DFT results

formula  space group  system  theory  remark  result
Ag3PSe4  Pmn21  Nb on the Ag site (Nb_Ag) (site 2 of 2), 1-in-12 replacement  r²SCAN  doubtful: it includes the strain energy of another functional's geometry  substitution energy -0.07 eV
MoSeTe  Imm2  freestanding sheet, N = 2 layers  HSE06  -  electron affinity 3.83 eV
NbPd2Pt5  I4/mmm  Mo on the Nb site (Mo_Nb), 1-in-5 replacement  PBEsol  -  substitution energy 1.82 eV
MnS2O6F2  P-3  -  LDA  -  largest spin moment on one atom 4.803 μB
Au3MnPd12  P4/mmm  neutral vacant Au site (Va_Au) (site 2 of 2), cell size N_atoms = 32  OFR2  -  density of states within about 0.4 eV of the Fermi level 1.158 states/eV per atom; spin polarisation near the Fermi level 0.44 %; largest spin moment on one atom 4.057 μB
Pb2CdO2I2  C2/m  sheet, 1 layer  HSE06  -  calculated band gap 3.44 eV
Se2Te  R-3m  freestanding sheet, N = 5 layers  r²SCAN+D3(BJ)  -  electron affinity 5.25 eV
CuMg5  P-62m  -  SevenNet-0 (machine-learned potential)  -  formation energy 0.02 eV per atom
Ge3Pd3Ti2W  Amm2  -  r²SCAN  -  lattice constant a 3.767 Å; lattice constant b 11.20 Å; lattice constant c 6.560 Å
CrAu3  I4/mmm  neutral N interstitial, 32-atom cell  r²SCAN  -  largest shift of a host atom 0.282 Å
InTiZr2  P4/mmm  -  r²SCAN  -  density of states within about 0.4 eV of the Fermi level 1.044 states/eV per atom
CaSe6Y5(010) surface  C2/m  6.0 Å slab  PBEsol  -  surface energy 1.06 J/m²